First-principles data

the transition state of the gas-phase ligand exchange NbI5 + SiH3N(CH3)2 → Nb(N(CH3)2)I4 + SiH3I, singlet path by ωB97X-D3(BJ) -> magnitude of the imaginary frequency 116 cm-1, total Hirshfeld charge on the first reactant's atoms 0.12 e
the gas-phase dissociative ionization e⁻ + MoO2(OMe)2 → MoO2(OMe) + OCH3⁺ (rearranged) + 2 e⁻ by r²SCAN-D4//ωB97X-D3(BJ) (remark: not checked against measurements) -> thermochemical threshold energy at 0 K 11.56 eV